Calculated properties

* pristine (110) surface of rutile GeO$_{2}$, ordered monolayer of the thiol C18H38S (R-SH → RS* + H*, R = octadecyl, H* on a surface anion): optB88-vdW on rev-vdW-DF2 geometries (remark: this kind of calculation missed its lab check; sensitive to the slab's thickness; at one density or more, not every molecule is bonded to the surface; at one density or more, protons moved, so the layer isn't quite the equation's product) surface coverage that minimizes the energy per molecule (out of 2.8, 3.74 and 4.2) 2.80 molecules/nm²
* amorphous La2O3, reaction La-O + H2 → La-H + H-O of one molecule with one La-O bond, at one 2.86 Å bond picked as typical, with the attacked La bonded to 8 O, and the leaving O to 4 La at angles of 92°, 93° and 159° to the bond: rev-vdW-DF2 on r²SCAN+rVV10 geometries (remark: the same calculation in r2SCAN+rVV10 missed its lab check on reaction energies; a learned potential made the glass; other bonds change too; the search is unsure in glasses with a metal; the molecule falls apart with no barrier) E(product) − E(empty glass) − E(free molecule) 0.56 eV
* o-hafnia (space group #29), complex formed by scandium incorporated on the hafnium sublattice and zirconium incorporated on the hafnium sublattice (Sc$_{Hf}$–Zr$_{Hf}$), charge 0, spin 1/2, about C1 symmetry, nucleus: O with 3 Hf at 2.04 to 2.16 Å, 2.74 Å from the atom with the most spin: r²SCAN on HSE06 geometries (remark: the electron may be partly the host's own) quadrupolar coupling constant χ of oxygen-17 2.22 MHz, N↑ − N↓ in the atom's Voronoi cell 0.029 electrons
* isolated Ru adatom at the B-type step (triangular microfacet) on Au(111): RPBE (remark: the same calculation in r2SCAN+rVV10 missed its lab check on metal adatoms; a lower site may have been missed; the adatom is metastable, as it's lower once it enters or rearranges the surface) adsorption energy of the adatom attached to the step from the lower terrace, free-atom reference (negative = bound) -3.322 eV